| crystal | system | theory | remark | initial-state O 1s binding-energy shift (relative to its element's mean in the defect-free film) [eV] | initial-state O 1s binding-energy shift (relative to the same atom without the defect) [eV] |
|---|---|---|---|---|---|
| non-crystalline InGaZnO4 formed by cooling at 3 kelvin per picosecond | O atom (bonded to 4 In; 3.82 Å from the defect) at interstitial H (charge +1; as a hydroxyl; nearest metals Ga at 2.3 Å, Ga at 2.6 Å, In at 2.8 Å, In at 3.1 Å and In at 3.1 Å) | r2SCAN | not checked against measurements; a learned potential made the glass; without the cell's charged background, about 0.2 eV higher per unit of positive charge; with the core hole its sign may differ | 0.12 | 0.09 |